Simulation summary

At the HSE level, an O vacancy near the interface of Al2O3 on In-terminated InP(001) (3.3 Å into the amorphous Al2O3 from interface 2, the lower cation-terminated (001) face of InP against Al2O3, at a site bonded to 3 Al) (remark: one site in one model; one charge is only metastable; a nearby site is lower; a lower state of another sort isn't counted; includes a wider rearrangement of the stack; a lower structure may be missing; this method missed its lab check) shows a transition level above valence band of InP (+2/+1) of 2.14 eV, a transition level below conduction band of InP (+2/+1) of -0.82 eV, a transition level above valence band of amorphous Al2O3 (+2/+1) of 3.60 eV, a transition level below conduction band of amorphous Al2O3 (+2/+1) of 1.83 eV, a transition level above valence band of InP (+2/0) of 1.55 eV and a transition level below conduction band of InP (+2/0) of -0.23 eV.